DFT results

Within rev-vdW-DF2, a bilayer of H-MoSTe (Te-Mo-S from the bottom) on H-MoSTe (S-Mo-Te from the bottom) in AbA BcB stacking (site order: bottom to top, uppercase = anion) (remark: not checked against measurements; sensitive to the choice of valence shells) is found to have an interlayer spacing between the facing atomic planes of 3.601 Å.

Within DFT (LDA), a bilayer of WSiGeN4 (N-Si-N-W-N-Ge-N from the bottom) on WSi2N4 in AbBcBbA BaAcAaB stacking (sites labeled bottom to top, uppercase for anions and lowercase for cations, strained to the same lattice parameter) (remark: not checked against measurements) is found to have an interlayer spacing between the facing atomic planes of 2.828 Å, an electrostatic potential step (vacuum above minus below) of -537.9 mV, an interlayer shear mode of rigid layers of 21.9 cm-1 and an interlayer breathing mode of rigid layers of 26.2 cm-1.

a bilayer of GaSe-type GaInSe2 (Se-In-Ga-Se from the bottom) on ZrSe2 in AbC AccA stacking (sites labeled bottom to top, uppercase for anions and lowercase for cations, strained to the same lattice parameter) was studied in r²SCAN+rVV10 (remark: not checked against measurements), where its interlayer spacing between the facing atomic planes equals 3.142 Å, its electrostatic potential step (vacuum above minus below) equals 325.1 mV, its interlayer shear mode of rigid layers equals 14.0 cm-1, its interlayer breathing mode of rigid layers equals 28.0 cm-1 and its electron transfer from the lower layer to the upper equals -0.77 ×10¹² cm⁻².

Within optB86b-vdW, a bilayer of MoSiGeN4 (N-Si-N-Mo-N-Ge-N from the bottom) on MoSi2N4 in AbBcBbA BaAcAaB stacking (sites lettered from the bottom, anions in capitals, strained to a common lattice) (remark: not checked against measurements) is found to have an interlayer spacing between the facing atomic planes of 2.871 Å, an electrostatic potential step (vacuum above minus below) of -569.1 mV, an interlayer shear mode of rigid layers of 24.2 cm-1 and an interlayer breathing mode of rigid layers of 33.2 cm-1.

an AbC–AbbA-stacked parallel van der Waals heterobilayer of GaSe-type InS on ZrSe2 (sites labeled bottom to top, uppercase for anions and lowercase for cations, strained to the same lattice parameter) was studied in rev-vdW-DF2 (remark: not checked against measurements; sensitive to the choice of valence shells), where its interlayer spacing between the facing atomic planes equals 2.934 Å.

Within r²SCAN+rVV10, a bilayer of α-In2Se3-type Al2Te3 (fourfold side up) on α-In2Se3-type Al2Te3 (fourfold side down) in AbBcA BaCcB stacking (sites lettered from the bottom, anions in capitals) (remark: not checked against measurements) is found to have an interlayer spacing between the facing atomic planes of 3.521 Å, an electrostatic potential step (vacuum above minus below) of 41.7 mV, an interlayer shear mode of rigid layers of 11.4 cm-1, an interlayer breathing mode of rigid layers of 20.3 cm-1, a mean electrostatic potential at the upper layer's atoms minus the lower's of 37.4 mV and an electron transfer from the lower layer to the upper of -0.76 ×10¹² cm⁻².

Within rev-vdW-DF2, a bilayer of ZrSSe (Se-Zr-S from the bottom) on ZrS2 in AbC AcB stacking (sites lettered from the bottom, anions in capitals, strained to a common lattice) (remark: not checked against measurements; sensitive to the choice of valence shells) is found to have an interlayer spacing between the facing atomic planes of 3.033 Å.

a bilayer of GaSe-type GaInS2 (S-In-Ga-S from the bottom) on SnSe2 in AbC AbbA stacking (sites labeled bottom to top, uppercase for anions and lowercase for cations, strained to the same lattice parameter) was studied in DFT (LDA) (remark: not checked against measurements), where its interlayer spacing between the facing atomic planes equals 2.844 Å, its electrostatic potential step (vacuum above minus below) equals 297.5 mV, its interlayer shear mode of rigid layers equals 17.3 cm-1 and its interlayer breathing mode of rigid layers equals 27.9 cm-1.

a parallel bilayer of H-WTe2 on ZrS2 in AbC AbA stacking (sites labeled bottom to top, uppercase for anions and lowercase for cations, strained to the same lattice parameter) was studied in DFT (LDA) (remark: not checked against measurements; rough, as the gap is nearly or fully closed), where its interlayer spacing between the facing atomic planes equals 2.926 Å, its electrostatic potential step (vacuum above minus below) equals 665.5 mV, its interlayer shear mode of rigid layers equals 22.6 cm-1 and its interlayer breathing mode of rigid layers equals 37.4 cm-1.

an antiparallel bilayer of boron phosphide in Ab Ba stacking (site order: bottom to top, uppercase = anion) was studied in r²SCAN+rVV10, where its interlayer spacing between the facing atomic planes equals 4.034 Å and its interlayer breathing mode of rigid layers equals 59.0 cm-1.

Within DFT (LDA), a parallel bilayer of GaSe-type AlS on GaS in AbbA BccB stacking (sites lettered from the bottom, anions in capitals, strained to a common lattice) (remark: not checked against measurements) is found to have an interlayer spacing between the facing atomic planes of 3.055 Å, an electrostatic potential step (vacuum above minus below) of 30.4 mV, an interlayer shear mode of rigid layers of 18.6 cm-1 and an interlayer breathing mode of rigid layers of 34.5 cm-1.

Within r²SCAN+rVV10, an antiparallel bilayer of CdI2-type PbBr2 in AbC AcB stacking (sites lettered from the bottom, anions in capitals) is found to have an interlayer spacing between the facing atomic planes of 2.984 Å, an interlayer shear mode of rigid layers of 13.2 cm-1 and an interlayer breathing mode of rigid layers of 22.1 cm-1.

Within optB86b-vdW, an AbC AbC-stacked parallel CdCl2-on-SnSe2 heterobilayer (sites labeled bottom to top, uppercase for anions and lowercase for cations, strained to the same lattice parameter) (remark: not checked against measurements; sensitive to the choice of valence shells) is found to have an interlayer spacing between the facing atomic planes of 3.067 Å.

Within r²SCAN+rVV10, a bilayer of MoSiGeN4 (N-Si-N-Mo-N-Ge-N from the bottom) in AbBcBbA BaAcAaB stacking (sites lettered from the bottom, anions in capitals) is found to have an interlayer spacing between the facing atomic planes of 2.839 Å, an interlayer shear mode of rigid layers of 23.4 cm-1 and an interlayer breathing mode of rigid layers of 32.9 cm-1.

a bilayer of BiTeI (I-Bi-Te from the bottom) on BiTeI (Te-Bi-I from the bottom) in AbC AcB stacking (sites lettered from the bottom, anions in capitals) was studied in optB86b-vdW (remark: not checked against measurements; sensitive to the choice of valence shells), where its interlayer spacing between the facing atomic planes equals 3.292 Å.

a bilayer of PtSSe (S-Pt-Se from the bottom) on PtSe2 in AbC AbC stacking (sites lettered from the bottom, anions in capitals, strained to a common lattice) was studied in r²SCAN+rVV10 (remark: not checked against measurements), where its interlayer spacing between the facing atomic planes equals 2.704 Å, its electrostatic potential step (vacuum above minus below) equals 477.1 mV, its interlayer shear mode of rigid layers equals 22.9 cm-1, its interlayer breathing mode of rigid layers equals 23.3 cm-1 and its electron transfer from the lower layer to the upper equals 8.51 ×10¹² cm⁻².